1. ZrO₂ in the tetragonal P42/nmc phase with 6.25% magnesium and 12.5% niobium substitution on the cation sublattice, 0 GPa, Zr₂₆Nb₄Mg₂O₆₄ quasirandom supercell, single configuration: r2SCAN+rVV10 effective coordination number (ECN) of Nb 5.4, mean Nb bond length 1.990 angstrom, effective coordination number (ECN) of Zr 6.5, mean Zr bond length 2.144 angstrom, effective coordination number (ECN) of Mg 5.0, mean Mg bond length 2.075 angstrom